DFT results

one V atom on free-standing monolayer 1T-PtSe2 with two Se vacancies, one in each face and as close as they can be / RPBE on r2SCAN+rVV10 geometries (remark: not checked against measurements; may not be converged; a trap on the path costs more to leave; leaving the opening costs more) / penetration barrier through the sheet from the landing site: 0.41 eV